1. Pb2SeS (R-3m), 2 + 2 superlattice: DFT-PBEsol energy of formation -0.55 eV/atom